First-principles data

We ran r2SCAN on HfSnO4 in I41md and found that its maximum longitudinal piezoelectric stress coefficient is 0.14 C m⁻², its maximum d_33 over all directions is 0.4 pC/N, its max. piezo charge constant d (shear mode) is 0.7 pC/N, its magnitude of d_h is 0.1 pC/N, its max. longitudinal piezo voltage constant g is 3.2 mV m/N and its largest electromechanical coupling k_t² is 0.0 %.
We ran r2SCAN on Zn4V2O9 in P21 and found that its maximum longitudinal piezoelectric stress coefficient is 0.57 C m⁻², its maximum d_33 over all directions is 6.9 pC/N, its max. piezo charge constant d (shear mode) is 12.8 pC/N, its magnitude of d_h is 3.2 pC/N, its max. longitudinal piezo voltage constant g is 53.7 mV m/N and its largest electromechanical coupling k_t² is 1.7 %.
When AlCr5Se8 in F-43m is calculated with r2SCAN and HSE06, the maximum longitudinal piezoelectric stress coefficient is 0.09 C m⁻², the maximum d_33 over all directions is 1.1 pC/N, the max. piezo charge constant d (shear mode) is 2.0 pC/N, the magnitude of d_h is 0.0 pC/N, the max. longitudinal piezo voltage constant g is 9.1 mV m/N and the largest electromechanical coupling k_t² is 0.0 %.
When NaSrP in P-62m is calculated with r2SCAN+rVV10 and r2SCAN, the maximum longitudinal piezoelectric stress coefficient is 0.13 C m⁻², the maximum d_33 over all directions is 2.3 pC/N, the max. piezo charge constant d (shear mode) is 4.6 pC/N, the magnitude of d_h is 0.0 pC/N, the max. longitudinal piezo voltage constant g is 17.0 mV m/N and the largest electromechanical coupling k_t² is 0.2 %.